DFT results

Q: What does r2SCAN+rVV10 give for a Pb(Al) center in tetragonal AlPtRh₂ in I4̄m2 (1 in every 8 substituted)?
A: The substitutional energy is 2.41 eV.

Q: What does r2SCAN+D3(BJ) give for a sheet of WMoSSe3 in P21/m (2 layers)?
A: The directionally averaged hole effective mass (harmonic mean) is 1.063 m0.

Q: What does HSE06 give for triclinic Fe₂As₂TeSe in P1̄?
A: The atomic volume is 16.6 Å³/atom.

Q: What does PBEsol give for a (110)-oriented film of Al₂FeMn (approximately 8 Å thick, with Cr on the outermost Fe sites)?
A: The mean distance to the closest neighbouring atom is 2.340 Å, the out-of-plane distance between the outermost atoms is 6.553 Å and the substituent–host nearest-neighbor distance in the film is 2.053 Å.

Task: estimate the LDA result for a (010)-oriented film of CaO₃ (approximately 9 Å thick, with Se on the outermost O sites).
Answer: calculated lowest direct band-gap energy E_dir 1.793 eV

Q: What does PBEsol give for CsTaAsPO8 in Cm?
A: The atomic volume is 17.3 Å³/atom.

Task: estimate the PBEsol result for a neutral Se(Sn) center in a sheet of Sn₂TeSe₆ (27-atom supercell).
Answer: electron affinity 5.02 eV

Q: What does r2SCAN give for cubic Pb₄Rh₄TiHf₃Li₄ in P4̄3m?
A: The formation energy from the elements is -0.54 eV/atom.